Computed values

Q: What does GGA-PBE give for a (11-20)-oriented surface of AuPdSn2 [P-3m1, No. 164] (thickness t = 6.3 Å)?
A: The surface energy is 0.75 J/m².

Task: estimate the GGA-PBE result for the (11-20) surface of delafossite PdCoO2 [R-3m] (8.4 Å film) (remark: doubtful: it includes the strain energy of another functional's geometry).
Answer: surface energy 1.45 J/m²

Q: What does SevenNet-l3i5 (machine-learned potential) give for a (11-20)-oriented surface of FePd [R-3m, No. 166] (thickness t = 6.7 Å)?
A: The surface energy is 1.55 J/m².

Q: What does DFT-LDA give for a (1 0 0)-oriented surface of ordered Cd0.8Zn0.2S0.6Se0.4 [Imm2, No. 44] (thickness t = 4.1 Å)?
A: The surface energy is 0.42 J/m².